{"formula": "BaHfAs2", "sg": "R-3m, #166", "xc": "mBEEF", "density of states within about 0.2 eV of the Fermi level [states/eV per atom]": 0.118}
{"formula": "Au3Ga2Al", "case": "(001) film, about 10 Å thick ({001} on the underlying tetragonal axes), with Ag for the outermost Au", "xc": "DFT-PBEsol", "density of states within about 0.2 eV of the Fermi level [states/eV per atom]": 0.232}